Computed values

Calculations on trigonal GeRu2O6 (No. 162) (constrained to the PbRu2O6 lattice) with DFT (PBEsol) yield a lowest zone-center optical phonon frequency (negative if imaginary) of -186.5 cm-1. With hybrid DFT (HSE06), we obtain for orthorhombic Pt2NiZn (No. 65) an E_f of -0.37 eV atom⁻¹. With HISS, we obtain for tetragonal Ti2Ru3Al (No. 123) a lowest zone-center optical phonon frequency (negative if imaginary) of 126.8 cm-1. Calculations on Hf3GeO8 (I-42m) with PET-OMAD-S (machine-learned potential) yield a lowest zone-center optical phonon frequency (negative if imaginary) of 77.83 cm-1. With DFT (PBEsol), we obtain for rhombohedral SrCaRhGa (No. 160) a θD from the mean sound velocity of 159.3 K. Calculations on orthorhombic Al2PSb (No. 26) (+2.4% [001] uniaxial strain) with r²SCAN+D3(BJ)-ATM (remark: doubtful) yield an ε(0) of 10.9. Calculations on rhombohedral NaKH2 (No. 160) with DFT-LDA (remark: without LO-TO splitting) yield a top zone-centre optical mode of 910 cm-1. Calculations on orthorhombic Ta3W6Nb2Mo (No. 71) with DFT (PBEsol) yield an aggregate compressional wave velocity VP of 4.978 km/s, a polycrystalline transverse sound velocity of 2.521 km/s and a θD from the mean sound velocity of 331.9 K.